First-principles data

Compound  System  Method  Result
clean GaSb(110) surface  neutral Se atom on Sb's site, slab model with a 1.58 nm² lateral cell  r2SCAN+rVV10  mean length of the Se atom's bonds to the host (in the top atomic layer) 2.53 Å; mean length of the Se atom's bonds to the host (in the second atomic layer) 2.59 Å; mean length of the Se atom's bonds to the host (in the third atomic layer) 2.62 Å; mean length of the Se atom's bonds to the host (in the fourth atomic layer) 2.61 Å; mean length of the Se atom's bonds to the host (in the sixth atomic layer) 2.61 Å
Ge(001) surface with a 2×1 surface unit cell and H termination  neutral Se atom on Ge's site, slab model with a 1.28 nm² lateral cell  r2SCAN+rVV10  mean length of the Se atom's bonds to the host (in the top atomic layer, without that site's H) 2.53 Å